{"formula": "Co3Ni2Si10", "sg": "C2/m", "case": "(001) plane strained biaxially by -2.4%", "xc": "MACE-MPA-0 (machine-learned potential)", "strain-induced change in total energy [meV atom⁻¹]": 11.95, "average in-plane normal stress (+ tensile, − compressive) [GPa]": -6.193}